DFT results

interstitial O at the asymmetric 35.4° grain boundary (1 -4 1)/(-11 -4 5) (Σ27) in fcc Ir, site ranked 112 of 123 from the most stable by a learned potential, 1.06 solute atoms per nm² / r²SCAN (remark: not checked against measurements) / segregation energy from its most stable site in bulk Ir (negative if bound): 0.27 eV